DFT results

crystal & system & functional & remark & vertical optical ionization energy, hole to the valence band, initial charge state +1 [eV] \\
\hline
baddeleyite-type HfO$_{2}$ & point defect Fe$_\text{Hf}$, total spin moment of 5 μB in the +1 charge state and 4 μB in the 0 charge state & HISS & the spin is unsure; a lower electronic state was found; the host also self-traps holes; such values missed their lab check & 2.66 \\